Calculated properties

compound; space group; system; functional; remark; ballistic conductance (Fermi level shifted by -0.2 eV) [G₀]; ballistic conductance (Fermi level shifted by -0.1 eV) [G₀]; ballistic conductance (Fermi level shifted by +0.1 eV) [G₀]; ballistic conductance (Fermi level shifted by +0.2 eV) [G₀]
orthorhombic TiSi2; Cmcm; freestanding [001]-oriented nanowire, 0.95 nm in diameter,, 18 atoms per unit cell, composition Ti6Si12, T = 300 K, transport along the wire axis; DFT (r2SCAN); "not checked against measurements; magnetic here, unlike the bulk, perhaps spuriously; its moments gain little, and may vanish with more k-points"; 5.36; 4.37; 2.29; 3.75